crystal & symmetry & functional & volume [Å³/atom] \\
\hline
rhombohedral BiSbTe3 & No. 160 & r2SCAN+D4 & 34 \\